Compound & Space group & Case & Method & Remark & Result \\
\hline
Fe$_7$CaO$_{12}$ & Im$\bar{3}$, no. 204 & - & PBEsol & not the ground state; doubtful & reflectance at 589 nm 37.70 %; extinction coefficient at 589 nm 1.963; extinction coefficient at 193 nm 1.478 \\
Ni2In-type CaH2 & P63/mmc & started as P63/mmc & HSE06+BSE & - & reflectance at 589 nm 19.33 %; refractive index at 589 nm 2.569 \\
Au$_3$PO$_4$ & P$\bar{4}$3m, no. 215 & - & r2SCAN & - & reflectance at 589 nm 11.85 %; refractive index at 589 nm 1.826; extinction coefficient at 589 nm 0.547; refractive index at 193 nm 2.215; extinction coefficient at 193 nm 0.761 \\
CdPbAs2 & Ama2 & - & PBEsol & - & reflectance at 589 nm 37.08 %; refractive index at 589 nm 3.177; extinction coefficient at 589 nm 1.659; refractive index at 193 nm 0.953; extinction coefficient at 193 nm 2.108 \\
Mn$_3$C & Pnma, no. 62 & - & r2SCAN & doubtful: two programs disagree under PBEsol & reflectance at 589 nm 65.09 %; extinction coefficient at 589 nm 4.539; extinction coefficient at 193 nm 2.569 \\
AlGa$_4$InN$_6$ & P3, no. 143 & - & HSE12s & - & reflectance at 589 nm 15.01 %; refractive index at 589 nm 2.265; extinction coefficient at 589 nm 0.000; refractive index at 193 nm 2.768; extinction coefficient at 193 nm 0.701 \\
SrO2 & Pnma & -1.6% biaxial strain in the (001) plane & TPSSh & - & reflectance at 589 nm 6.601 %; refractive index at 589 nm 1.692; extinction coefficient at 589 nm 0.000; refractive index at 193 nm 1.841; extinction coefficient at 193 nm 0.154 \\
B11 AuTi & - & -1.5% biaxial strain in the (110) plane & PBEsol & - & reflectance at 589 nm 56.98 %; refractive index at 589 nm 3.697; extinction coefficient at 589 nm 3.509; refractive index at 193 nm 1.188; extinction coefficient at 193 nm 2.375 \\